| compound | symmetry | system | theory | remark | substitutional energy [eV] |
|---|---|---|---|---|---|
| Mg2ScNbO6 | R3 | sulfur substituting for oxygen (site 1 of 2), 1 out of 24 | r2SCAN meta-GGA | - | 4.54 |
| LuMn6Sn6 | P6/mmm | lead substituting for tin (site 2 of 3), 1 out of 18 | PET-OMat-S (machine-learned potential) | - | 0.82 |
| Zr3Mo3N4 | R32 | tantalum substituting for zirconium, 1 out of 12 | DFT (PBEsol) | - | 1.04 |
| rocksalt scandium monosulfide | Fm-3m | germanium substituting for scandium, 1 out of 16 | r2SCAN meta-GGA | - | 4.54 |
| Ti2WNi | Fm-3m | zirconium substituting for titanium, 1 out of 16 | r2SCAN meta-GGA | - | 0.58 |
| ScZn2Ge | P4/mmm | In substituting for Ge, 1 in 8 | SOGGA | doubtful: it includes the strain energy of another functional's geometry | 0.61 |
| AuGaTe2 | P1 | Bi substituting for Te (site 1 of 4), 1 in 12 | r2SCAN+D3(BJ) | - | 0.68 |
| BaYBSe4 | P21/m | I substituting for Se (site 1 of 3), 1 in 16 | r2SCAN meta-GGA | - | 0.82 |
| luzonite Cu3AsS4 | - | gallium substituting for copper (site 1 of 2), 1 out of 12 | PET-MAD-S 1.6 (machine-learned potential) | - | -0.34 |
| TiVS3 | P21/m | antimony substituting for sulfur (4-fold site), 1 out of 18 | BEEF-vdW | doubtful: it includes the strain energy of another functional's geometry | 2.49 |
| TiNbWO8 | Amm2 | zirconium substituting for niobium, 1 out of 4 | r2SCAN meta-GGA | doubtful: two programs disagree under PBEsol | 0.20 |
| SrBi2O6 | P-31m | Mg substituting for Bi, 1 in 6 | DFT (PBEsol) | - | 1.63 |
| Ba8Sr6Ir | R-3 | La substituting for Ba (12-fold site), 1 in 16 | DFT (PBEsol) | - | 0.92 |
| calcite-type FeBO3 | R-3c | Co substituting for Fe, 1 in 8 | AM05 | doubtful: it includes the strain energy of another functional's geometry | 1.43 |
| RhPt3Zn4 | P4/mmm | magnesium substituting for zinc, 1 out of 16 | HSE06 hybrid DFT | - | -0.49 |
| barium chromate (BaCrO4) | I41/a | tungsten substituting for chromium, 1 out of 10 | N12 | doubtful: it includes the strain energy of another functional's geometry | -1.73 |
| MgCdTe2 | R3m | silver substituting for magnesium (site 1 of 2), 1 out of 8 | TM | doubtful: it includes the strain energy of another functional's geometry | 2.58 |
| V2Ru3Zn | P4/mmm | gold substituting for ruthenium (next to 6 Ru and 8 V), 1 out of 12 | r2SCAN meta-GGA | - | 1.33 |
| MgP2 | Cmce | tin substituting for phosphorus (4-fold site), 1 out of 24 | DFT-LDA | doubtful: it includes the strain energy of another functional's geometry | 1.60 |
| zincblende cadmium telluride | F-43m | iron substituting for cadmium, 1 out of 16 | r2SCAN meta-GGA | - | 1.49 |
| alpha-V2O5 | Pmmn | Mn substituting for V, 1 in 8 | TM | doubtful: it includes the strain energy of another functional's geometry | 3.65 |
| Zr3Au2In | P4/mmm | titanium substituting for zirconium (next to 4 Au, 4 In and 4 Zr), 1 out of 12 | r2SCAN+SOC | doubtful: it includes the strain energy of another functional's geometry | 0.43 |
| MnTiVSe4 | P1 | Cd substituting for Ti, 1 in 4 | SCAN+rVV10 | doubtful: it includes the strain energy of another functional's geometry | 3.13 |
| Y4GeBiSe2 | P2/m | lead substituting for bismuth, 1 out of 4 | r2SCAN+SOC | doubtful: it includes the strain energy of another functional's geometry | 0.56 |
| MgYAu2 | P63/mmc | lead substituting for magnesium, 1 out of 8 | DFT (PBEsol) | - | 0.73 |
| vanadyl molybdate (VMoO5) | P4/n | tungsten substituting for molybdenum, 1 out of 4 | HSE06 hybrid DFT | doubtful | -0.71 |
| rocksalt gallium telluride | Fm-3m | cadmium substituting for gallium, 1 out of 16 | MACE-MPA-0 (machine-learned potential) | - | -0.01 |
| Hf2AsP | R3m | Sc substituting for Hf (site 2 of 2), 1 in 26 | r2SCAN+SOC | doubtful: it includes the strain energy of another functional's geometry | -0.41 |
| SiO2 | Cmc21 | F substituting for O (site 2 of 5), 1 in 16 | DFT-LDA | doubtful: it includes the strain energy of another functional's geometry | 3.88 |
| Pb4Sn2S3Te3 | P3m1 | Al substituting for Sn (next to 3 S and 3 Te), 1 in 6 | AM05 | doubtful: it includes the strain energy of another functional's geometry | 0.10 |
| ZrRuAl | P31m | tin substituting for aluminum, 1 out of 9 | r2SCAN+SOC | doubtful: it includes the strain energy of another functional's geometry | 0.28 |
| Ba2Ir2SnSi | P4mm | germanium substituting for tin, 1 out of 4 | OFR2 | doubtful: it includes the strain energy of another functional's geometry | -0.63 |